Calculated properties

crystal; space group; system; method; result
tetragonal Pd2CaP2; I4/mmm; neutral Va_Pd center, 25-atom cell, chemical potentials of the pure elements; DFT (r2SCAN); defect formation energy 0.8 eV
monoclinic AlSc2YN4; P2/m; -; DFT-PBEsol; mean atomic volume 11 A^3/atom
PtBi2; I4/mmm; (100) surface, 5.1 Å film; DFT-PBE; N(E) within ~0.2 eV of EF 0.408 states/eV per atom
beta-silicon nitride; -; neutral Va_N center (site 1 of 2), 28-atom supercell; DFT-PBEsol; "average outward movement of the atoms coordinating the defect site -0.103 Å; greatest distance moved by any host atom 0.202 Å"